NaCuOsO5 in C2/c was studied in r2SCAN+U, where its mean Na Bader volume equals 9.2 Å^3, its mean Cu Bader volume equals 11.8 Å^3, its mean Os Bader volume equals 9.2 Å^3 and its mean O Bader volume equals 14.2 Å^3. Mo2Ni3Ir4 in C2/m was studied in DFT-r2SCAN, where its mean Mo Bader volume equals 12.0 Å^3, its mean Ni Bader volume equals 10.4 Å^3 and its mean Ir Bader volume equals 16.1 Å^3. Ca3ScTa3N8 in R-3m was studied in DFT-r2SCAN, where its mean Ca Bader volume equals 11.8 Å^3, its mean Sc Bader volume equals 8.2 Å^3, its mean Ta Bader volume equals 10.0 Å^3 and its mean N Bader volume equals 14.8 Å^3. SrCaGe4 in F-43m was studied in DFT-r2SCAN, where its mean Sr Bader volume equals 19.9 Å^3, its mean Ca Bader volume equals 15.5 Å^3 and its mean Ge Bader volume equals 26.0 Å^3. Within DFT-r2SCAN, Ba5Sn2 in Ibam is found to have a mean Ba Bader volume of 37.1 Å^3 and a mean Sn Bader volume of 62.5 Å^3. RhIrZn2 in Cm was studied in DFT-r2SCAN, where its mean Rh Bader volume equals 15.7 Å^3, its mean Ir Bader volume equals 17.7 Å^3 and its mean Zn Bader volume equals 10.7 Å^3. Within r2SCAN+U+rVV10, Rb3TiCl6 in C2/c is found to have a mean Rb Bader volume of 27.5 Å^3, a mean Ti Bader volume of 9.6 Å^3 and a mean Cl Bader volume of 32.2 Å^3. Within DFT-r2SCAN, Ca3Au4Sn4 in Immm is found to have a mean Ca Bader volume of 14.6 Å^3, a mean Au Bader volume of 30.0 Å^3 and a mean Sn Bader volume of 25.0 Å^3. Within DFT-r2SCAN, NbVCo in Imma is found to have a mean Nb Bader volume of 15.3 Å^3, a mean V Bader volume of 11.4 Å^3 and a mean Co Bader volume of 14.6 Å^3. Ba3CoC4 in C2/m was studied in DFT-r2SCAN, where its mean Ba Bader volume equals 27.3 Å^3, its mean Co Bader volume equals 20.0 Å^3 and its mean C Bader volume equals 16.9 Å^3. K2GeP2 in Ibam was studied in r2SCAN+rVV10, where its mean K Bader volume equals 22.9 Å^3, its mean Ge Bader volume equals 15.9 Å^3 and its mean P Bader volume equals 38.7 Å^3. Mg3Pd12In in P4/mmm was studied in DFT-r2SCAN, where its mean Mg Bader volume equals 5.4 Å^3, its mean Pd Bader volume equals 18.0 Å^3 and its mean In Bader volume equals 14.4 Å^3. Within DFT-r2SCAN, La5Pb3As in P63/mcm is found to have a mean La Bader volume of 26.3 Å^3, a mean Pb Bader volume of 46.4 Å^3 and a mean As Bader volume of 30.4 Å^3. Ag5SbS6 in C2/m was studied in DFT-r2SCAN, where its mean Ag Bader volume equals 17.8 Å^3, its mean Sb Bader volume equals 15.4 Å^3 and its mean S Bader volume equals 21.4 Å^3. Within r2SCAN+rVV10, Rb3PdBr6 in P21/c is found to have a mean Rb Bader volume of 28.8 Å^3, a mean Pd Bader volume of 15.4 Å^3 and a mean Br Bader volume of 40.2 Å^3. Cs4LiCa3Br12 in Im-3m was studied in r2SCAN+rVV10, where its mean Cs Bader volume equals 40.6 Å^3, its mean Li Bader volume equals 3.9 Å^3, its mean Ca Bader volume equals 13.0 Å^3 and its mean Br Bader volume equals 41.1 Å^3. WRu4Ga3 in R-3m was studied in DFT-r2SCAN, where its mean W Bader volume equals 13.2 Å^3, its mean Ru Bader volume equals 16.1 Å^3 and its mean Ga Bader volume equals 11.1 Å^3. Rb2AgYbCl6 in Fm-3m was studied in r2SCAN+rVV10, where its mean Rb Bader volume equals 30.3 Å^3, its mean Ag Bader volume equals 17.6 Å^3, its mean Yb Bader volume equals 13.5 Å^3 and its mean Cl Bader volume equals 32.3 Å^3. Within DFT-r2SCAN, CaAg2Ge2 in P4/nmm is found to have a mean Ca Bader volume of 14.9 Å^3, a mean Ag Bader volume of 22.0 Å^3 and a mean Ge Bader volume of 22.3 Å^3. Within DFT-r2SCAN, Er5Pt3 in P63/mcm is found to have a mean Er Bader volume of 17.7 Å^3 and a mean Pt Bader volume of 30.8 Å^3. Within r2SCAN+U+rVV10, Cu3PdBr8 in C2/m is found to have a mean Cu Bader volume of 12.5 Å^3, a mean Pd Bader volume of 18.1 Å^3 and a mean Br Bader volume of 31.6 Å^3. Na4NpO2(CO3)3 in Cc was studied in r2SCAN+U, where its mean Na Bader volume equals 8.8 Å^3, its mean Np Bader volume equals 14.0 Å^3, its mean C Bader volume equals 3.1 Å^3 and its mean O Bader volume equals 16.0 Å^3. Within DFT-r2SCAN, Mg3Ga2 in Immm is found to have a mean Mg Bader volume of 7.8 Å^3 and a mean Ga Bader volume of 38.4 Å^3. Sc2CrMn3 in C2 was studied in DFT-r2SCAN, where its mean Sc Bader volume equals 12.6 Å^3, its mean Cr Bader volume equals 19.5 Å^3 and its mean Mn Bader volume equals 20.3 Å^3. Within DFT-r2SCAN, Hf6NiGe2 in P-62m is found to have a mean Hf Bader volume of 17.1 Å^3, a mean Ni Bader volume of 19.8 Å^3 and a mean Ge Bader volume of 24.1 Å^3. SrRhAs in I41md was studied in DFT-r2SCAN, where its mean Sr Bader volume equals 18.4 Å^3, its mean Rh Bader volume equals 24.5 Å^3 and its mean As Bader volume equals 25.1 Å^3. Within r2SCAN+rVV10, Fr5H3I2 in C2/m is found to have a mean Fr Bader volume of 47.4 Å^3, a mean H Bader volume of 21.5 Å^3 and a mean I Bader volume of 60.9 Å^3. Y2Pt3AlSi4 in P-4m2 was studied in DFT-r2SCAN, where its mean Y Bader volume equals 14.8 Å^3, its mean Pt Bader volume equals 25.3 Å^3, its mean Al Bader volume equals 7.0 Å^3 and its mean Si Bader volume equals 14.7 Å^3. Nb6FeAl in Pm-3 was studied in DFT-r2SCAN, where its mean Nb Bader volume equals 17.3 Å^3, its mean Fe Bader volume equals 16.5 Å^3 and its mean Al Bader volume equals 15.6 Å^3. Hf2AuAl3 in Fmmm was studied in DFT-r2SCAN, where its mean Hf Bader volume equals 15.8 Å^3, its mean Au Bader volume equals 28.0 Å^3 and its mean Al Bader volume equals 15.5 Å^3. TlAuS2 in P4/mbm was studied in r2SCAN+rVV10, where its mean Tl Bader volume equals 27.0 Å^3, its mean Au Bader volume equals 21.5 Å^3 and its mean S Bader volume equals 24.2 Å^3. CaIr4Si3 in P4/mmm was studied in DFT-r2SCAN, where its mean Ca Bader volume equals 12.2 Å^3, its mean Ir Bader volume equals 21.1 Å^3 and its mean Si Bader volume equals 10.2 Å^3.